Computed values

We ran LDA on a (110) slab of Y2PdGa (space group P4/mmm) (12.4 Å thin film) (remark: doubtful) and found that its mean density of states in a window of roughly ±0.2 eV centred on EF is 0.699 states/eV per atom. We ran TASK on the (001) surface of TmAu2 (space group I4/mmm) (4.5 Å film) and found that its mean density of states in a window of roughly ±0.2 eV centred on EF is 2.179 states/eV per atom, its spin polarization near the Fermi level is -93.28 % and its largest atomic spin magnetic moment is 1.311 Bohr magnetons. We ran r²SCAN+SOC on WIr2In (space group P4/mmm) and found that its mean density of states in a window of roughly ±0.2 eV centred on EF is 0.448 states/eV per atom and its average vF is 6.590 10⁵ m/s. We ran r²SCAN on MnAl4 (space group I4/m) and found that its mean density of states in a window of roughly ±0.2 eV centred on EF is 0.470 states/eV per atom, its spin polarization near the Fermi level is -10.79 % and its largest atomic spin magnetic moment is 2.374 Bohr magnetons. When a (11-20) slab of ZrV3C4 (space group R-3m) (4.5 Å thin film) is calculated with HSE, the mean density of states in a window of roughly ±0.2 eV centred on EF is 0.337 states/eV per atom. When a film, in (101) orientation, of HfPt2 (thickness ≈ 13 Å, indexed as {301} in the underlying tetragonal cell, Pd substituted for the outermost Pt) is calculated with optB86b-vdW, the mean density of states in a window of roughly ±0.2 eV centred on EF is 0.424 states/eV per atom. When a (001) slab of Mg2La8In (space group C2/m) (15.2 Å thin film) is calculated with r²SCAN+SOC, the mean density of states in a window of roughly ±0.2 eV centred on EF is 1.109 states/eV per atom. We ran r²SCAN on a (100) slab of LaTiIr2Ga (space group I-4m2) (6.1 Å thin film) and found that its mean density of states in a window of roughly ±0.2 eV centred on EF is 0.612 states/eV per atom.